Computed values

1. NaScBi2O6 (space group R3), +1.5% biaxial strain in the (0001) plane: MACE-MPA-0 (machine-learned potential) energy relative to the unstrained cell 3.989 meV/atom, mean in-plane stress, positive in tension 2.891 GPa